MgCd2Sc6Pb3 in C2/m by r2SCAN => mean distance from the Pb site to its first shell of neighbours 3.299 Å